* HfO2 [Pca21], Al on Hf's site next to Ta on Hf's site, in its lowest form at each charge: HSE06 hybrid DFT (remark: the supercell may bias an open shell's anisotropy; not checked against measurements) lowest eigenvalue of the elastic dipole tensor in charge state -1, with the Fermi level at the VBM (positive for lattice expansion) -9.9 eV, intermediate principal value of the force dipole tensor (elastic dipole, positive for dilation of the crystal) in the -1 charge state, E_F at the valence band top -7.2 eV, most positive principal value of the elastic dipole tensor for charge state -1, Fermi level pinned at the VBM (positive for an expansive defect) 2.5 eV
* GaP, Cd_Ga-Te_P associate, lowest-energy structure taken separately for each charge: r2SCAN meta-GGA (remark: not checked against measurements) minimum principal component of the elastic dipole tensor for q = 0 (positive = expansive) 11.4 eV, middle principal value of the elastic dipole tensor P_ij at q = 0 (positive = expands the crystal) 13.8 eV, largest eigenvalue of the defect force-dipole tensor at charge 0 (positive when the defect expands the lattice) 13.8 eV
* 4H-SiC, Sc_Si-H_i associate, lowest-energy structure taken separately for each charge: HSE06 hybrid DFT (remark: not checked against measurements) lowest eigenvalue of the elastic dipole tensor in charge state -2, with the Fermi level at the VBM (positive for lattice expansion) 16.7 eV, intermediate principal value of the force dipole tensor (elastic dipole, positive for dilation of the crystal) in the -2 charge state, E_F at the valence band top 17.3 eV, most positive principal value of the elastic dipole tensor for charge state -2, Fermi level pinned at the VBM (positive for an expansive defect) 20.6 eV
* GaAs, V_Ga-H_i associate, lowest-energy structure taken separately for each charge: r2SCAN meta-GGA lowest eigenvalue of the elastic dipole tensor in charge state -1, with the Fermi level at the VBM (positive for lattice expansion) -6.8 eV, intermediate principal value of the force dipole tensor (elastic dipole, positive for dilation of the crystal) in the -1 charge state, E_F at the valence band top -2.2 eV, most positive principal value of the elastic dipole tensor for charge state -1, Fermi level pinned at the VBM (positive for an expansive defect) -1.1 eV